{"compound": "AlBN2", "space_group": "P-4m2", "system": "point defect Vac_N (q = 0) (next to 2 Al and 2 B), 32-atom cell", "method": "r²SCAN0", "calculated gap between filled and empty levels [eV]": 0.000}
{"compound": "chalcopyrite AgGaS2", "space_group": "I-42d", "system": "Te substituting for Ag, 25% Te", "method": "HSE06", "calculated gap between filled and empty levels [eV]": 0.693, "net spin moment of the cell [μB]": 1, "largest spin moment on one atom [μB]": 0.389}
{"compound": "RbBeI3", "space_group": "C2/m", "system": "point defect Vac_I (q = 0) (3-fold site), 30-atom cell", "method": "PBEsol", "calculated gap between filled and empty levels [eV]": 1.081}
{"compound": "α2-Ti3Al", "system": "point defect Vac_Al (q = 0), 24-atom cell", "method": "PBEsol", "calculated gap between filled and empty levels [eV]": 0.000}
{"compound": "SO3", "space_group": "P21/c", "system": "point defect Nb_S, 1 in 8", "method": "HSE06+D3(BJ)", "calculated gap between filled and empty levels [eV]": 3.099, "net spin moment of the cell [μB]": 1, "largest spin moment on one atom [μB]": 0.705}
{"compound": "WMoSeTe3", "space_group": "P3m1", "system": "point defect Fe_Mo (site 1 of 2), 1 in 6", "method": "rVV10", "remark": "doubtful: the moment doesn't fit the electron count, so bands are partly filled on this k-mesh", "calculated gap between filled and empty levels [eV]": 0.000}
{"compound": "hexagonal BaTiO3", "space_group": "P63/mmc", "system": "point defect Cr_Ti (site 1 of 2), 1 in 6", "method": "N12-SX", "calculated gap between filled and empty levels [eV]": 1.978, "net spin moment of the cell [μB]": 2, "largest spin moment on one atom [μB]": 1.828}
{"compound": "MgCrP2O7", "space_group": "C2", "system": "point defect Vac_O (q = 0) (site 3 of 4), 33-atom cell", "method": "TASK", "calculated gap between filled and empty levels [eV]": 1.310}
{"compound": "Sc6Cu2O", "space_group": "P21/c", "system": "point defect H_i (q = 0), 36-atom cell", "method": "HSE06", "calculated gap between filled and empty levels [eV]": 0.000}
{"compound": "M-YNbO4", "system": "point defect Ag_Nb, 1 in 4", "method": "DD-PBE0", "calculated gap between filled and empty levels [eV]": 2.752}
{"compound": "Ti2Sn2S5Se3", "space_group": "Cm", "system": "point defect As_S (site 3 of 4), 1 in 10", "method": "r²SCAN", "calculated gap between filled and empty levels [eV]": 0.000}
{"compound": "scheelite-type CaMoO4", "space_group": "I41/a", "system": "Pd substituting for Ca, 1 in 4", "method": "TM", "calculated gap between filled and empty levels [eV]": 1.264}